DFT results

Within r2SCAN, Ir2RuBa4O10 (#36) is found to have a NV (300 K) of 3.3e+20 cm^-3, a splitting between the top valence band and the next same-spin band of 0.00 eV and an energy separation between the spin-up and spin-down valence-band maxima of 0.07 eV.